ferroelectric LiNbO3 [R3c, rhombohedral], Mg_Li defect / HSE06 (remark: the host's gap is unsure; this method missed its lab check) / donor level (+/0) above E_v: 4.72 eV / donor level (+/0) below E_c: 0.51 eV
β-Si3N4, K_Si defect / r²SCAN with HSE06 band edges + a polaron self-interaction correction (remark: an unsure finite-size correction; the host's gap may be too narrow) / triple acceptor level (2-/3-) above E_v: 3.11 eV / triple acceptor level (2-/3-) below E_c: 2.66 eV
ordered GeSe0.75S0.25 [P-1, triclinic], B_Ge defect, ordered compound, not a random alloy, Wyckoff site 2i, 3 × Se at d_avg = 2.55 Å / HSE06 (remark: not checked against measurements) / transition level (+/-) above E_v: 1.06 eV / transition level (+/-) below E_c: 0.42 eV
ZnInGaO4 [R3m, rhombohedral], N_O defect, Wyckoff 3a site, 3-fold coordinated by Ga, mean neighbour distance 1.91 Å / DD-RSH-CAM (remark: not converged with the cell's size; the host's gap may be too wide; this method missed its lab check) / donor level (+/0) above E_v: 1.05 eV / donor level (+/0) below E_c: 3.42 eV
S on W's site in free-standing monolayer 2H-WS2 / dielectric-dependent range-separated hybrid r²SCAN (remark: an unsure charge correction; such values missed their lab check) / double acceptor level (-/2-) above E_v: 3.11 eV / double acceptor level (-/2-) below E_c: -0.18 eV / ε(-1/-2) vs. vacuum: -3.32 eV
vacancy of Hf beside a vacancy of S in free-standing monolayer 1T-HfS2 / r²SCAN+rVV10 (remark: one charge is never the lowest in HSE06 (negative U); such values missed their lab check) / acceptor level (0/-) above E_v: 1.44 eV / acceptor level (0/-) below E_c: 0.19 eV / ε(0/-1) vs. vacuum: -5.27 eV / double acceptor level (-/2-) above E_v: 1.03 eV / double acceptor level (-/2-) below E_c: 0.60 eV / ε(-1/-2) vs. vacuum: -5.68 eV
α-Al2O3, Br_O defect, μ_tot(q = +3) = 2 μB, μ_tot(q = +2) = 1 μB / DD-r²SCAN (remark: one charge is never the lowest (negative U); the spin is unsure) / triple donor level (3+/2+) above E_v: 1.70 eV / triple donor level (3+/2+) below E_c: 8.45 eV
N-doped amorphous Ga-Zn-O (one N_O, Ga:Zn = 1:2), O site, originally CN = 3 with r(O–Ga) = 1.83, 1.85 Å and r(O–Zn) = 1.99 Å / r2SCAN (remark: a learned potential made the glass; not checked against measurements, and a related check on crystals missed; one site in one model) / transition level (+/-) above E_v: 0.29 eV
monoclinic HfO2 [P21/c], interstitial Au, net spin 1 μB at charge +2 and 0 μB at charge +1 / DD-r²SCAN (remark: one charge is never the lowest (negative U)) / double donor level (2+/+) above E_v: 2.59 eV / double donor level (2+/+) below E_c: 3.99 eV
4H-SiC [P63mc, hexagonal], H_i–As_Si, minimum-energy configuration at every charge state / DD-r²SCAN (remark: the pair may not be bound; its two charges lie on unlike sites or axes; not checked against measurements) / transition level (2+/0) above E_v: 1.49 eV / pressure coefficient of the (+2/0) charge transition level with respect to the valence band edge: 1 meV/GPa / d(E_C − E_T)/dp, +2/0 level: 2 meV/GPa
cubic SrTiO3 [Pm-3m, cubic], Co_Ti defect / DD-RSH-CAM (remark: less sure for a partly filled d or f shell; a charge may not be stable; this method missed its lab check) / double donor level (2+/+) above E_v: 0.85 eV / double donor level (2+/+) below E_c: 3.42 eV
Re_Zr in free-standing monolayer β-ZrNCl / dielectric-dependent range-separated hybrid r²SCAN (remark: depends on the cell's size; a charge is only barely stable; such values missed their lab check) / double acceptor level (-/2-) above E_v: 3.85 eV / double acceptor level (-/2-) below E_c: 0.03 eV / ε(-1/-2) vs. vacuum: -4.12 eV
diamond cubic Si [Fd-3m, cubic], Ge_i defect, minimum-energy configuration at every charge state / r2SCAN / transition level (2+/0) above E_v: 0.40 eV / pressure coefficient of the (+2/0) charge transition level with respect to the valence band edge: -3 meV/GPa / d(E_C − E_T)/dp, +2/0 level: -14 meV/GPa
zinc-blende GaAs [F-43m], Ge on As's site / r²SCAN with HSE06 band edges (remark: spin-orbit coupling matters here, and is left out; may be too deep; only probably shallow; this method missed its lab check) / acceptor level (0/-) above E_v: 0.12 eV / acceptor level (0/-) below E_c: 1.24 eV [experimental value: GaAs (F-43m): defect level above the valence band = 0.0412 eV (for Ge, acceptor on As site, ground state), defect level above the valence band = 0.0398 eV (for Ge, acceptor, extrapolated to zero concentration)]
Cu_S point defect in suspended monolayer 2H-MoS2 / HSE06 (remark: such values missed their lab check) / donor level (+/0) above E_v: 0.75 eV / donor level (+/0) below E_c: 1.47 eV / ε(+1/0) vs. vacuum: -5.62 eV / acceptor level (0/-) above E_v: 1.70 eV / acceptor level (0/-) below E_c: 0.52 eV / ε(0/-1) vs. vacuum: -4.67 eV
rock-salt MgO, vanadium dopant on a Mg site / HSE06 (remark: less sure for a partly filled d or f shell; the host's gap may be too narrow; this method missed its lab check) / triple donor level (3+/2+) above E_v: 0.45 eV / triple donor level (3+/2+) below E_c: 6.09 eV / double donor level (2+/+) above E_v: 1.79 eV / double donor level (2+/+) below E_c: 4.75 eV / donor level (+/0) above E_v: 3.69 eV / donor level (+/0) below E_c: 2.85 eV
freestanding 1T-PtS2 monolayer with one Ni adatom / HSE06 (remark: the defect holds the carrier little better than the perfect sheet does; such values missed their lab check) / double donor level (2+/+) above E_v: -0.50 eV / double donor level (2+/+) below E_c: 3.19 eV / ε(+2/+1) vs. vacuum: -7.52 eV
hexagonal GaN, Ga_N defect, μ_tot(q = -1) = 1 μB, μ_tot(q = -2) = 0 μB / HISS (remark: this method missed its lab check) / double acceptor level (-/2-) above E_v: 3.58 eV / double acceptor level (-/2-) below E_c: 0.48 eV
Si on Te's site in free-standing monolayer 2H-MoTe2 / dielectric-dependent range-separated hybrid r²SCAN (remark: depends on the cell's size; a charge is only barely stable; such values missed their lab check) / donor level (+/0) above E_v: 0.10 eV / donor level (+/0) below E_c: 1.81 eV / ε(+1/0) vs. vacuum: -5.30 eV
O_i defect in amorphous Ga-Zn oxide, cation ratio Ga:Zn = 5:1, at a site where it rests at charge 0 as a peroxide ion, with O bonded to Zn at 2.05 Å, Ga at 2.11 Å, Ga at 2.34 Å, and O bonded to Ga at 1.83 Å / HSE06 (remark: a learned potential made the glass; not checked against measurements, and a related check on crystals missed; one site in one model) / transition level (0/2-) above E_v: 1.89 eV
alpha-quartz SiO2, Al_Si defect, minimum-energy configuration at every charge state / DD-r²SCAN (remark: not checked against measurements) / donor level (+/0) above E_v: 1.84 eV / pressure coefficient of the (+1/0) charge transition level with respect to the valence band edge: 19 meV/GPa / d(E_C − E_T)/dp, +1/0 level: 110 meV/GPa
α-TeO2, N_i defect / G₀W₀@r²SCAN + r²SCAN relaxation energies (remark: a lower state may be missing; the host's gap may be too narrow; not converged with the cell's size; not checked against measurements) / transition level (3+/0) above E_v: 1.85 eV
2H-MoSe2 [P63/mmc], Y on Mo's site / DD-RSH-CAM (remark: a charge may not be stable; this method missed its lab check) / triple acceptor level (2-/3-) above E_v: 1.32 eV / triple acceptor level (2-/3-) below E_c: 0.07 eV
YAl3N4 [Cm, monoclinic], C_i defect, ordered alloy / G₀W₀@r²SCAN + r²SCAN relaxation energies (remark: a lower state may be missing; the host's gap may be too narrow; not converged with the cell's size; not checked against measurements) / double donor level (2+/+) above E_v: 1.98 eV / double acceptor level (-/2-) above E_v: 3.15 eV
zinc-blende ZnSe [F-43m], interstitial P / r²SCAN with HSE06 band edges (remark: a lower state may be missing; a charge may not be stable; the host's gap may be too narrow) / double donor level (2+/+) above E_v: 0.26 eV / double donor level (2+/+) below E_c: 2.16 eV
ZrO2 [P42/nmc, tetragonal], vanadium dopant on a Zr site / G₀W₀@r²SCAN + r²SCAN relaxation energies (remark: less sure for a partly filled d or f shell; a charge may not be stable; the host's gap may be too narrow; not converged with the cell's size; not checked against measurements) / donor level (+/0) above E_v: 2.91 eV
Nb on W's site beside N on Se's site in free-standing monolayer 2H-WSe2 / dielectric-dependent range-separated hybrid r²SCAN (remark: such values missed their lab check) / acceptor level (0/-) above E_v: 1.06 eV / acceptor level (0/-) below E_c: 1.52 eV / ε(0/-1) vs. vacuum: -4.71 eV / double acceptor level (-/2-) above E_v: 2.07 eV / double acceptor level (-/2-) below E_c: 0.51 eV / ε(-1/-2) vs. vacuum: -3.70 eV
zinc-blende AlAs [F-43m, cubic], Ru_Al defect / HSE06 (remark: less sure for a partly filled d or f shell; a charge may not be stable) / double acceptor level (-/2-) above E_v: 2.07 eV / double acceptor level (-/2-) below E_c: 0.02 eV
wurtzite AlN, Cd_Al defect / r²SCAN with HSE06 band edges + a polaron self-interaction correction (remark: may be too deep; the host's gap may be too narrow; this method missed its lab check) / acceptor level (0/-) above E_v: 1.33 eV / acceptor level (0/-) below E_c: 4.27 eV
HfSiO4 [I41/amd], Mo on Si's site / r²SCAN with HSE06 band edges (remark: less sure for a partly filled d or f shell; an unsure finite-size correction; the carriers may be the host's own; a charge may not be stable; the host's gap may be too narrow) / transition level (3-/4-) above E_v: 6.56 eV / transition level (3-/4-) below E_c: 0.69 eV
rutile GeO2 [P42/mnm], As on Ge's site next to interstitial H, in its lowest form at each charge / HSE06 (remark: the pair may not be bound; not checked against measurements) / transition level (2+/0) above E_v: 3.06 eV / pressure coefficient of the (+2/0) charge transition level with respect to the valence band edge: 30 meV/GPa / d(E_C − E_T)/dp, +2/0 level: 23 meV/GPa
N-doped amorphous In-Ga-O (one N_O, In:Ga = 1:5), O site, first coordination shell in the undefected structure: 3 Ga at 1.85, 1.90, 1.91 Å / HSE06 (remark: a learned potential made the glass; not checked against measurements, and a related check on crystals missed; one site in one model) / transition level (+/-) above E_v: 1.64 eV